Crystal	System	Functional	Remark	Energy of the broken-symmetry singlet relative to the triplet [kJ/mol]
gaseous RuHF5	-	PBE0-D3(BJ)	a species has a lower, rearranged form	29.6
gaseous NiCl2(tmeda)	tmeda: tetramethylethylenediamine	PBE0-D3(BJ)	-	69.0
gaseous Fe(CO)3	-	ωB97M-V//PBE0-D3(BJ)	-	37.9
gaseous VI3	-	ωB97M(2)//PBE0-D3(BJ)	-	35.8
gaseous CrBr4	-	r²SCAN-D4//PBE0-D3(BJ)	-	63.5
gaseous NbI3	-	r²SCAN-D4//PBE0-D3(BJ)	-	21.2
gaseous [VF4]2	-	ωB97M(2)//PBE0-D3(BJ)	a ground state's spin is unsure	0.1
gaseous [WCl5]2	-	r²SCAN-D4//PBE0-D3(BJ)	a ground state's spin is unsure	1.3
gaseous IrF	-	PBE0-D3(BJ)	spin-orbit coupling is treated only roughly	28.7
gaseous PtF4	-	PBE0-D3(BJ)	spin-orbit coupling is treated only roughly	23.6
gaseous ZrCl2	-	ωB97M(2)//PBE0-D3(BJ)	a ground state's spin is unsure	14.6
gaseous [V(vinyl)4]2	-	PBE0-D3(BJ)	a ground state's spin is unsure; a species has a lower, rearranged form	1.6
gaseous Ru(mmp)2	mmp: 1-methoxy-2-methyl-2-propoxo	r²SCAN-D4//PBE0-D3(BJ)	-	10.8
gaseous Ni(tmeda)Cl2	tmeda: tetramethylethylenediamine	ωB97M-V//PBE0-D3(BJ)	-	70.3
gaseous Ni(C5Me5)2	-	r²SCAN-D4//PBE0-D3(BJ)	-	30.9
gaseous MoH4	-	ωB97M-V//PBE0-D3(BJ)	-	41.2
gaseous MoHCl3(NCMe)2	NCMe: acetonitrile	r²SCAN-D4//PBE0-D3(BJ)	-	34.3
gaseous RhI	-	PBE0-D3(BJ)	spin-orbit coupling is treated only roughly	31.9
gaseous Ti(NMe2)2	-	ωB97M-V//PBE0-D3(BJ)	-	25.9
gaseous PtBr2	-	r²SCAN-D4//PBE0-D3(BJ)	spin-orbit coupling is treated only roughly	21.5